| Crystal | Case | Theory | Remark | Thermochemical threshold energy at 0 K [eV] |
|---|---|---|---|---|
| the gas-phase dissociative ionization e⁻ + SiEt3Cl → SiEt2Cl + C2H5⁺ + 2 e⁻ | - | PBE0-D3(BJ)//ωB97X-D3(BJ) | not checked against measurements | 11.77 |
| reaction WO2(OH)(g) + e⁻ → WO2⁻(g) + OH(g) | - | B2GP-PLYP-D3(BJ)//ωB97X-D3(BJ) | not checked against measurements; spin-contaminated | 3.37 |
| gas-phase dissociative ionization e⁻ + AlMe2(SMe) → AlMe2⁺ + SMe + 2 e⁻ | - | CCSD(T)//ωB97X-D3(BJ) | not checked against measurements | 10.15 |
| gas-phase dissociative ionization e⁻ + TiCp(NH2)2 → Ti(NH2)2⁺ + Cp + 2 e⁻ | - | B2GP-PLYP-D3(BJ)//ωB97X-D3(BJ) | not checked against measurements | 10.69 |
| the gas-phase dissociative electron attachment e⁻ + tBuCOOH → tBu⁻ + HOCO | parent molecule: pivalic acid | ωB97M-V//ωB97X-D3(BJ) | not checked against measurements | 4.00 |
| gas-phase dissociative electron attachment e⁻ + iBu → iPr⁻ + CH2 | parent molecule: isobutyl radical | r²SCAN-D4//ωB97X-D3(BJ) | not checked against measurements | 4.23 |
| dissociative electron capture by gaseous ClO2 to give ClO⁻ and atomic oxygen | - | r²SCAN-D4//ωB97X-D3(BJ) | not checked against measurements | 0.77 |
| polar dissociation of an isolated La(NH2)3 molecule to La(NH2)2⁺ and NH2⁻ by electron impact | - | PBE0-D3(BJ)//ωB97X-D3(BJ) | not checked against measurements | 8.21 |